First-principles data

## Ba$_3$In$_2$As$_2$P$_2$ (C2)
DFT (r2SCAN) results
CBM effective mass: 0.26 m_e